DFT results

| Compound | Symmetry | Case | Theory | Result |
|---|---|---|---|---|
| hexagonal ordered BCl$_{1.5}$I$_{1.5}$ | P$\bar{6}$, no. 174 | at p = 1 GPa | DD-r2SCANH | calculated electronic band gap 4.79 eV |
| orthorhombic W$_4$VB$_6$ | Cmmm, no. 65 | - | rev-vdW-DF2 | near-Fermi-level density of states (DOS, window half-width ≈ 0.4 eV) 0.392 states/eV per atom |